In2Mg3Ti3 in Amm2, orthorhombic by HSE06 => DOS within ~0.2 eV of E_F 0.475 states/eV per atom
Ba2Zn in I4/mmm, tetragonal by r2SCAN => DOS within ~0.2 eV of E_F 0.981 states/eV per atom, mean carrier speed at the Fermi energy 4.282 10⁵ m/s, unscreened plasma energy averaged over polarisation directions 3.543 eV, ħω_p,ab 3.737 eV, bare c-axis plasma frequency ω_p,c 3.117 eV, direction-averaged ρλ 17.79 10⁻¹⁶ Ω m²
AuCuMg2 in P4/mmm, tetragonal by r2SCAN+rVV10 => DOS within ~0.2 eV of E_F 0.272 states/eV per atom, mean carrier speed at the Fermi energy 11.79 10⁵ m/s
MgSi in Cmcm, orthorhombic by PBEsol => DOS within ~0.2 eV of E_F 0.337 states/eV per atom, mean carrier speed at the Fermi energy 7.808 10⁵ m/s, unscreened plasma energy averaged over polarisation directions 5.998 eV, direction-averaged ρλ 12.47 10⁻¹⁶ Ω m²
Ba2Ir2Zn in Immm, orthorhombic by HSE06 => DOS within ~0.2 eV of E_F 0.553 states/eV per atom
ordered CaHf0.5Zr0.5Sb0.5P1.5 in Pm, monoclinic, under biaxial strain of +1% in the (001) plane, other dimensions fixed by HSE06 => DOS within ~0.2 eV of E_F 0.100 states/eV per atom, strain-induced change in total energy 2.547 meV per atom, avg. in-plane stress (+ = tension) 1.741 GPa
W in Pm-3n by LDA (VWN) (remark: doubtful) => DOS within ~0.2 eV of E_F 0.319 states/eV per atom
LaSc2Zn in P4/mmm, tetragonal by PBEsol => DOS within ~0.2 eV of E_F 1.269 states/eV per atom, Hill shear modulus 30.38 GPa, Hill-averaged Young's modulus 75.40 GPa, elastic stiffness coefficient c11 93.25 GPa, elastic stiffness coefficient c12 30.64 GPa, elastic stiffness coefficient c13 38.54 GPa
PbSi4C in Imm2, -2.4% uniaxial strain along [010] by r2SCAN => DOS within ~0.2 eV of E_F 0.243 states/eV per atom, strain-induced change in total energy 4.917 meV per atom, tension-positive uniaxial stress -3.557 GPa
Zr6CuGa in Pm-3 by rSCAN => DOS within ~0.2 eV of E_F 0.871 states/eV per atom
HgNi in Pm-3m, cubic by WC => DOS within ~0.2 eV of E_F 0.623 states/eV per atom, mean carrier speed at the Fermi energy 5.276 10⁵ m/s
CGaZr2 in R3m, rhombohedral by PBEsol => DOS within ~0.2 eV of E_F 0.376 states/eV per atom, mean carrier speed at the Fermi energy 4.595 10⁵ m/s, Hill shear modulus 88.04 GPa, Hill-averaged Young's modulus 216.6 GPa, elastic stiffness coefficient c11 273.5 GPa, elastic stiffness coefficient c12 76.37 GPa
AuGeRh2 in P4/mmm, tetragonal, keeping the Rh2CuGe lattice by MS-B86bl => DOS within ~0.2 eV of E_F 0.500 states/eV per atom, mean carrier speed at the Fermi energy 4.159 10⁵ m/s
MoN2Sc3Sn2 in P3m1, trigonal by r2SCAN => DOS within ~0.2 eV of E_F 0.344 states/eV per atom
AlBa in I4/mmm, tetragonal by r2SCAN+rVV10 => DOS within ~0.2 eV of E_F 0.836 states/eV per atom
As2CaLaPd2 in P-3m1, trigonal, ε = +3.6% along [11-20], all other strain components zero by HSE12s+SOC => DOS within ~0.2 eV of E_F 0.236 states/eV per atom, strain-induced change in total energy 14.06 meV per atom, tension-positive uniaxial stress 5.557 GPa
Sc4AlGa3 in Cm by HSE06 => DOS within ~0.2 eV of E_F 0.678 states/eV per atom
Sc2Si3 in Imm2, on the lattice of Y2Si3 by HISS+SOC => DOS within ~0.2 eV of E_F 0.293 states/eV per atom
Ge2Si2VW in P4mm, tetragonal by WC => DOS within ~0.2 eV of E_F 0.338 states/eV per atom
titanium tritelluride in P2_1/m, monoclinic, under 4 GPa by rVV10 => DOS within ~0.2 eV of E_F 0.403 states/eV per atom
In4GaAsSb4 in R3m, at 3 GPa by LDA => DOS within ~0.2 eV of E_F 0.046 states/eV per atom
AgRh2V in Ama2, orthorhombic by PBEsol => DOS within ~0.2 eV of E_F 0.636 states/eV per atom, Hill shear modulus 84.29 GPa, Hill-averaged Young's modulus 224.6 GPa, ν_VRH 0.333, polycrystalline longitudinal sound velocity 5.567 km s⁻¹, transverse acoustic velocity v_T in polycrystalline form 2.789 km s⁻¹
AgPdP in F-43m by HSE06 => DOS within ~0.2 eV of E_F 0.428 states/eV per atom, mean carrier speed at the Fermi energy 9.280 10⁵ m/s
Cu2HfLa in P4/mmm, tetragonal, keeping the LaHfRh2 lattice by HISS => DOS within ~0.2 eV of E_F 0.729 states/eV per atom, mean carrier speed at the Fermi energy 5.030 10⁵ m/s